First-principles data

monoclinic NiNbN<sub>2</sub> in C2/m
functional: r2SCAN+rVV10
signed distance to the hull of all other phases (positive above): 196 meV per atom
electronic density of states at the Fermi level N(E<sub>F</sub>): 0.07 per eV per atom

KCu2AuF8 in C2/m
functional: r²SCAN
crystal density: 5.22 g/cm^3
signed distance to the hull of all other phases (positive above): 53 meV per atom
energy of cohesion: 3.44 eV atom⁻¹

HfRhPd2 in P4/mmm
functional: r²SCAN
crystal density: 13.24 g/cm^3
signed distance to the hull of all other phases (positive above): 24 meV per atom
energy of cohesion: 5.82 eV atom⁻¹
electronic density of states at the Fermi level N(E<sub>F</sub>): 0.73 per eV per atom

elpasolite-type Cs<sub>2</sub>AgInF<sub>6</sub>
functional: PBE0
calculated band gap: 5.05 eV

tetragonal Mn<sub>5</sub>PdSn<sub>2</sub> in P4/mmm
functional: r²SCAN
mean atomic volume: 16.8 Å³/atom

tetragonal VCo<sub>2</sub>Ga<sub>5</sub> in P4<sub>2</sub>/m
functional: r²SCAN
heat of formation: -0.13 eV atom⁻¹

tetragonal BaMnAgAs<sub>2</sub> in I-4m2
functional: r²SCAN
net magnetic moment μ: 0.80 Bohr magnetons per atom

trigonal CaCu<sub>3</sub>S<sub>4</sub> in P-3m1
functional: r²SCAN
crystal density: 3.91 g/cm^3
signed distance to the hull of all other phases (positive above): 166 meV per atom
energy of cohesion: 3.86 eV atom⁻¹
electronic density of states at the Fermi level N(E<sub>F</sub>): 0.42 per eV per atom

TiO2 in C2/m
functional: r2SCANh
calculated band gap: 4.26 eV
experimental value: TiO2 (phase not stated): band gap 3.0 eV (bulk)

trigonal ZrTiAsTe in P3m1
functional: r²SCAN
mean atomic volume: 21.4 Å³/atom

tetragonal Ra<sub>2</sub>MgSi<sub>2</sub>O<sub>7</sub> in P-42<sub>1</sub>m
functional: r²SCAN
heat of formation: -3.15 eV atom⁻¹

monoclinic V<sub>3</sub>F<sub>8</sub> in P2/m
functional: r2SCAN+rVV10
maximum on-site magnetic moment: 1.80 μB
magnetisation μ<sub>0M</sub>: 0.60 T
Fermi-level spin polarization magnitude: 100 %
energy gain of the FM state over the most stable alternative spin configuration: 5.2 meV per magnetic atom